First-principles data

HfNbBC (Cmcm) by r²SCAN => shear modulus μ 168 GPa, elastic modulus (E) 413 GPa